| formula | space group | theory | remark | net magnetic moment μ [μ_B/atom] |
|---|---|---|---|---|
| Cd2 O3 Zn1 | #36 | hybrid DFT (HSE06) | - | 0.00 |
| barium orthoborate | #167 | DFT (r2SCAN) | - | 0.00 |
| Hf1 N6 Y5 | #12 | r2SCAN+rVV10 | - | 0.00 |
| C4 Sc5 Ta1 | #12 | DFT (r2SCAN) | - | 0.00 |
| N1 Te3 Y3 | #14 | DFT (r2SCAN) | - | 0.00 |
| As4 C3 | #215 | DFT (r2SCAN) | - | 0.00 |
| NdCrO4 | I41/amd | r2SCAN+U | 4f moments left out | 0.00 |
| NaTl | P63/mmc | optB86b-vdW | - | 0.00 |
| Li16BeFe8B7O32 | C2 | hybrid DFT (HSE06) | the magnetic order is undecided | 0.02 |
| Fe3Ir8 | C2/m | DFT (r2SCAN) | - | 0.00 |
| Al1 Au6 Mg8 | #148 | DFT (r2SCAN) | - | 0.00 |
| NiP | Cmc21 | DFT (r2SCAN) | - | 0.00 |
| Ag1 Bi5 S8 | #216 | r2SCAN+rVV10 | - | 0.00 |
| LuPt2Cu3 | P6/mmm | r2SCAN+rVV10 | - | 0.00 |
| Au6 Cu5 In1 | #10 | DFT (r2SCAN) | - | 0.00 |
| Al2 Mg2 S1 Se4 | #164 | r2SCAN+rVV10 | - | 0.00 |
| As1 Ga1 S1 Zn1 | #31 | DFT (r2SCAN) | - | 0.00 |
| Al1 Ca3 O1 | #221 | DFT (r2SCAN) | the magnetic order is undecided | 0.10 |
| TiAuGa2 | P4/mmm | DFT (r2SCAN) | - | 0.00 |
| As16 S17 | #1 | r2SCAN+rVV10 | - | 0.00 |
| Ir6 La1 Si4 | #187 | DFT (r2SCAN) | - | 0.00 |
| Fe1 Ge15 Hf24 | #44 | DFT (r2SCAN) | - | 0.00 |
| Bi2 I1 Lu1 O4 | #123 | DFT (r2SCAN) | - | 0.00 |
| Ga7 Ir2 Sc1 | #139 | DFT (r2SCAN) | - | 0.00 |